When a neutral boron vacancy defect (site 1 of 2) in As5B2Ga4Sb (space group No. 156) (36-site supercell, all Δμ = 0 relative to the elemental phases) is calculated with PBEsol, the defect formation energy is 0.52 eV.
When a neutral arsenic vacancy defect (next to 3 Cu) in AgAs2CuSr2 (space group No. 187) (24-site supercell, all Δμ = 0 relative to the elemental phases) is calculated with PBEsol+D3(BJ) (remark: doubtful: it includes the strain energy of another functional's geometry), the defect formation energy is 3.87 eV.
When a neutral silicon vacancy defect (site 3 of 5) in GeRu8Si7 (space group No. 123) (32-site supercell, all Δμ = 0 relative to the elemental phases) is calculated with HSE06 (remark: doubtful: it includes the strain energy of another functional's geometry), the defect formation energy is 1.30 eV.
We ran r²SCAN+SOC on a neutral niobium vacancy defect in Co5NbRuW (space group No. 25) (32-site supercell, all Δμ = 0 relative to the elemental phases) (remark: doubtful: it includes the strain energy of another functional's geometry) and found that its defect formation energy is 4.22 eV.
We ran r2SCAN on a neutral V-on-Ir antisite (site 2 of 2) in VMoIr6 (space group P-6m2) (24-atom cell, from the pure elements) and found that its defect formation energy is -0.06 eV.
We ran r2SCAN on a neutral hydrogen interstitial in B2O5SrZn (space group No. 5) (27-site supercell, all Δμ = 0 relative to the elemental phases) and found that its defect formation energy is 2.99 eV.
We ran BLYP on a neutral hydrogen interstitial in CuInNi4 (space group No. 216) (24-site supercell, all Δμ = 0 relative to the elemental phases) (remark: not the ground state; doubtful: it includes the strain energy of another functional's geometry) and found that its defect formation energy is 0.43 eV.
When a neutral platinum vacancy defect (site 1 of 4) in CuPt9Zn2 (space group No. 123) (48-site supercell, all Δμ = 0 relative to the elemental phases) is calculated with HSE06 (remark: doubtful: it includes the strain energy of another functional's geometry), the defect formation energy is 1.76 eV.
We ran HSE06 on a neutral oxygen interstitial in Co3La7Y (space group No. 143) (33-site supercell, all Δμ = 0 relative to the elemental phases) (remark: doubtful: it includes the strain energy of another functional's geometry) and found that its defect formation energy is -5.40 eV.
We ran LDA on a neutral hydrogen interstitial in HfMgNi4 (space group No. 216) (24-site supercell, all Δμ = 0 relative to the elemental phases) (remark: doubtful: it includes the strain energy of another functional's geometry) and found that its defect formation energy is -0.04 eV.
When a neutral palladium vacancy defect (9-fold site) in Bi2Pd2Sr (space group No. 2) (30-site supercell, all Δμ = 0 relative to the elemental phases) is calculated with HSE06 (remark: doubtful: it includes the strain energy of another functional's geometry), the defect formation energy is 1.26 eV.
We ran rVV10 on a neutral Ga-on-Te antisite (site 2 of 4) in In3GaTe2Se2 (space group P3m1) (48-atom cell, from the pure elements) and found that its defect formation energy is 1.69 eV.
We ran r²SCAN+D3(BJ) on a neutral tellurium vacancy defect (site 1 of 4) in Ga8SSe3Te4 (space group No. 1) (32-site supercell, all Δμ = 0 relative to the elemental phases) and found that its defect formation energy is 2.46 eV.
When a neutral N vacancy (site 1 of 3) in Ti8N4O (space group P-4m2) (26-atom cell, from the pure elements) is calculated with TM (remark: doubtful: it includes the strain energy of another functional's geometry), the defect formation energy is 3.58 eV.
We ran PET-OMat-S (machine-learned potential) on a neutral phosphorus vacancy defect in Ga3NP2 (space group No. 119) (30-site supercell, all Δμ = 0 relative to the elemental phases) and found that its defect formation energy is 2.14 eV.
When neutral silver on the copper site in AgCuGa (space group No. 187) (36-site supercell, all Δμ = 0 relative to the elemental phases) is calculated with r²SCAN+D3(BJ), the defect formation energy is 0.09 eV.